Calculated properties

formula  symmetry  case  theory  result
ZnRu  P4/nmm  -  r2SCAN meta-GGA  formation energy from the elements -0.07 eV/atom
C16H14N2O4S  P-1  -  r2SCAN+rVV10  electric field gradient (EFG) Vzz at sulfur nuclei 5.34 ×10²¹ V/m²; quadrupole asymmetry parameter for sulfur 0.28; unsigned quadrupole coupling constant (QCC) of S 8.95 MHz; frequency of the uppermost S NQR line 4.54 MHz
NpSe2O6  P21/c  Mössbauer signal from 237Np nuclei  r2SCAN meta-GGA  Np Mössbauer isomer shift with respect to NpAl2 -5 mm/s
SnZnK2  Cmcm  -  r2SCAN meta-GGA  electric field gradient (EFG) Vzz at potassium nuclei -0.95 ×10²¹ V/m²; quadrupole asymmetry parameter for potassium 0.57; unsigned quadrupole coupling constant (QCC) of K 1.39 MHz; frequency of the uppermost K NQR line 0.731 MHz; electric field gradient (EFG) Vzz at zinc nuclei -12.9 ×10²¹ V/m²; quadrupole asymmetry parameter for zinc 0.26